Computed values

Within r2SCAN+D4, ordered Ga0.6Al0.4As [R3m] is found to have a volume of 23 Å³/atom. 6H-ZnS ([0001] axis strained uniaxially by -3%) was studied in Stillinger-Weber (force field), where its energy relative to the unstrained cell equals 4.007 meV/atom and its uniaxial stress, positive in tension equals -2.303 GPa. ordered SnS0.25Se0.25Te1.5 [Pm] (lattice parameters set to Mo4SSeTe6 values) was studied in r2SCAN+rVV10, where its theoretical band gap equals 0.0 eV. ScZnSi [P-6m2] was studied in GGA-PBEsol, where its volume equals 16 Å³/atom. A sheet of MnF2 was studied in GGA-PBE, where its largest spin moment on one atom equals 4.578 μB. Within r²SCAN, MoN (molybdenum nitride) [P63/mmc] is found to have an energy of formation of -0.5 eV/atom. Experimentally, MoN (phase not stated) has a formation enthalpy of -70 kJ/mol. MgZn3O4 [P3m1] (+2% biaxial strain in the (0001) plane, other dimensions held) was studied in r²SCAN, where its hole mass (harmonic mean over directions) equals 0.744 m_e and its mean in-plane stress, positive in tension equals 6.181 GPa. Ba2AsTaO6 [Fm-3m] was studied in LDA, where its theoretical smallest direct gap equals 2.228 eV. Within revTPSS, ZnMnTe2 (zinc manganese telluride) [Pmmm] (+0.75% biaxial strain parallel to (010)) is found to have a density of states within about 0.4 eV of the Fermi level of 0.251 states/eV per atom and a largest spin moment on one atom of 4.064 μB. GaB5N4P2 [Amm2] was studied in PBE+D3(BJ), where its energy of formation equals -0.2 eV/atom. Within PET-MAD-S 1.6+D3(BJ) (machine-learned potential), Cd2Zn2Se2TeS [P3m1] is found to have a volume of 26 Å³/atom. Within GGA-PBE, HfMoSi2C4 [P3m1] (-3% biaxial strain in the (0001) plane) is found to have an energy relative to the unstrained cell of 27.76 meV/atom and a mean in-plane stress, positive in tension of -12.36 GPa. Within PBE+SOC, NiCuSi4 [P4/mmm] (at 6 GPa) is found to have a theoretical band gap of 0.0 eV. Within PET-MAD-S 1.6+D3(BJ) (machine-learned potential), Mg2ZnO3 (magnesium zinc oxide) [C2/m] (-3% biaxial strain parallel to (001)) is found to have a volume of 9 Å³/atom. Within PET-MAD-S 1.6 (machine-learned potential), SnCSi [P3m1] is found to have an elastic constant C44 of 53.38 GPa, a Poisson's ratio (Hill average) of 0.249, a Vickers hardness (empirical estimate) of 9.821 GPa, a longitudinal speed of sound in a polycrystal of 6.187 km/s, a transverse speed of sound in a polycrystal of 3.578 km/s and an elastic Debye temperature of 457.2 K. Au4PbSnP4 [Amm2] was studied in r²SCAN (remark: doubtful: it includes the strain energy of another functional's geometry), where its energy of formation equals -0.2 eV/atom. A two-dimensional structure of CrAsSe4 was studied in r²SCAN, where its density of states within about 0.2 eV of the Fermi level equals 0.274 states/eV per atom, its spin polarisation near the Fermi level equals 2.19 % and its largest spin moment on one atom equals 2.562 μB. NiAuCuAl intermetallic [F-43m] was studied in EAM (force field), where its elastic constant C11 equals 79.90 GPa, its elastic constant C12 equals 95.36 GPa and its elastic constant C44 equals 52.92 GPa. Within LDA, ordered MnGa0.5Al0.5In [P4mm] (remark: not the ground state; doubtful: it includes the strain energy of another functional's geometry) is found to have an energy of formation of 0.1 eV/atom. Ni2Cu3 intermetallic [I4/mmm] ([110] axis strained uniaxially by +3%) was studied in GGA-PBEsol, where its volume equals 11 Å³/atom. Within RPBE, ordered MnS0.5Se0.5 [R-3m] (spins antiparallel between neighbouring (0001) planes) is found to have a largest spin moment on one atom of 4.150 μB. Within PW91, SnSi3 [Fmm2] (-0.75% biaxial strain in the (010) plane) (remark: doubtful: so small a gap may close between the k-points) is found to have a theoretical band gap of 0.1 eV. Within GGA-PBE, HfMnPb2Si2 [C2/m] (on the lattice of NbMnPb2Si2) is found to have a net moment of 0.6 μB/atom. Within GGA-PBE, In2GaBSb4 [R3m] is found to have a volume of 30 Å³/atom. Within GGA-PBEsol, R-Nb2O5 ([100] axis strained uniaxially by +2%) is found to have a theoretical band gap of 2.1 eV. In the lab, unstrained Nb2O5 (phase not stated) shows a band gap of 3.48 eV. ordered Mg0.5Zn0.5O [Cm] ([010] axis strained uniaxially by +1.2%) was studied in r²SCAN, where its energy relative to the unstrained cell equals 0.612 meV/atom and its uniaxial stress, positive in tension equals 1.430 GPa. Er2Ta3Mn2Co12 [R-3m] was studied in GGA-PBE, where its volume equals 14 Å³/atom. Within SevenNet-l3i5 (machine-learned potential), ordered MgGe0.5Si0.5O3 [Cc] is found to have a shear modulus (Hill average) of 51.82 GPa, a Young's modulus (Hill average) of 131.7 GPa, a Poisson's ratio (Hill average) of 0.271, a longitudinal speed of sound in a polycrystal of 6.897 km/s, a transverse speed of sound in a polycrystal of 3.865 km/s and an elastic Debye temperature of 563.5 K. rock-salt SnS [Fm-3m] was studied in WC (remark: doubtful: it includes the strain energy of another functional's geometry), where its energy relative to the Cmcm structure equals 26.97 meV/atom. GeSi2N4 [Cc] (-1% biaxial strain parallel to (001)) was studied in MACE-MPA-0 (machine-learned potential), where its volume equals 10 Å³/atom. ordered Mg0.5Zn0.5Te [P-4m2] (+1.6% biaxial strain parallel to (110)) was studied in GGA-PBE, where its volume equals 32 Å³/atom. monoclinic NaOH was studied in PBE+D4, where its mean electron mass equals 0.48 m_e.